First-principles data

LiBeF3 (P212121)
functional: GGA-PBE
ΔH_f: -3.1 eV per atom
experiment: LiBeF3 (phase not stated): formation enthalpy = -1632.6 kJ/mol, or -3.3842 eV/atom

U₂CS (C2/m)
functional: r²SCAN
ΔH_f: -1.0 eV per atom